{"compound": "triclinic Zr2Mg3Cs2S8", "space_group": "P-1", "method": "r2SCAN", "remark": "doubtful", "conduction-band effective mass [m0]": 2.65}
{"compound": "rhombohedral Al4Pt", "space_group": "R-3m", "method": "r2SCAN", "theoretical density [g/cc]": 6.433, "mean nearest-neighbor separation [Å]": 2.676, "unit-cell parameter a [Å]": 2.908, "cell length c [Å]": 32.03, "Pt-site bond length averaged over the 12 nearest neighbours [Å]": 2.758}
{"compound": "tetragonal SnAg2CaSe4", "space_group": "I-4", "method": "r2SCAN+D3(BJ)", "remark": "doubtful: it includes the strain energy of another functional's geometry", "formation energy per atom [eV/atom]": -0.70}
{"compound": "rhombohedral InCdSbTe", "space_group": "R3m", "method": "SCAN0", "computed electronic band gap [eV]": 1.57}
{"compound": "Fe2Pt3Ni", "space_group": "C2/m", "method": "PET-OMat-S (machine-learned potential)", "softest optical mode frequency at q = 0 (negative if unstable) [cm^-1]": 96.70}
{"compound": "Zr4Si2CN", "space_group": "P-3m1", "system": "-2.25% biaxial strain in the (0001) plane, other dimensions held", "method": "HSE06", "computed electronic band gap [eV]": 0.00}
{"compound": "cubic GaMn2Cr", "space_group": "Fm-3m", "system": "+1.2% equibiaxial strain in (001)", "method": "SOGGA", "remark": "doubtful", "V/N [Å3/atom]": 11.4}
{"compound": "monoclinic Mg4PbTe2SSe2", "space_group": "Cm", "method": "r2SCAN", "formation energy per atom [eV/atom]": -1.10}
{"compound": "YSeF", "space_group": "Pnma", "method": "HSE06+BSE", "refractive index at 589 nm including excitonic effects": 2.478}
{"compound": "orthorhombic Pt2Nb", "space_group": "Immm", "system": "-0.8% equibiaxial strain in (001)", "method": "PBEsol", "near-Fermi-level density of states (DOS, window half-width ≈ 0.2 eV) [states/eV per atom]": 0.510, "average band velocity magnitude at EF [10⁵ m/s]": 6.446, "elastic strain energy [meV/atom]": 3.229, "average of the two in-plane principal stresses (tension taken as positive) [GPa]": -4.281}
{"compound": "Ga2ZnO4 spinel", "system": "at 6 GPa", "expt.": "Ga2ZnO4 (spinel, Fd-3m) at ambient pressure: thermal conductivity 22.13 W/(m K) (single crystal, 298 K)", "method": "PBEsol", "softest optical mode frequency at q = 0 (negative if unstable) [cm^-1]": 126.6, "directionally averaged lattice thermal conductivity κL at 300 K [W m⁻¹ K⁻¹]": 28.59, "average κL at 300 K (isotopically pure) [W m⁻¹ K⁻¹]": 29.11}
{"compound": "NbWCuAl3", "space_group": "R3m", "method": "PET-OMAD-S (machine-learned potential)", "V/N [Å3/atom]": 14.3}
{"compound": "RbKAu2Se2", "space_group": "P-3m1", "system": "on the lattice of RbKAg2Se2", "method": "HSE06", "computed electronic band gap [eV]": 0.00}
{"compound": "rhombohedral SrSiO3", "space_group": "R-3", "method": "rigid-ion Morse (force field)", "softest optical mode frequency at q = 0 (negative if unstable) [cm^-1]": -63.51}
{"compound": "tetragonal Ru2ScSrGe2", "space_group": "P4mm", "method": "PET-OMAD-S (machine-learned potential)", "shear modulus (VRH average) [GPa]": 31.87, "modulus of elasticity (Hill average) [GPa]": 81.17, "c11 [GPa]": 147.1, "c12 [GPa]": 45.94, "c13 [GPa]": 39.63, "c33 [GPa]": 56.51}
{"compound": "Ru3P2", "space_group": "P-3m1", "method": "MACE-MPA-0 (machine-learned potential)", "c44 [GPa]": 121.9, "Poisson's ratio (Hill)": 0.359, "speed of sound (longitudinal, polycrystalline) [km/s]": 6.386, "transverse elastic wave velocity in the polycrystal [km/s]": 2.997, "Debye temperature from elastic constants [K]": 417.5}